Simulation summary

compound  system  functional  static relative permittivity ε_r normal to c at constant strain  ε_zz (static, z ∥ c) at constant strain
wurtzite Al₀.₈₃Sc₀.₁₇N alloyed with La at 2.08% of the cation sites  stress-free, one quasi-random Al39Sc8LaN48 cell  r2SCAN+rVV10  9.06  11.33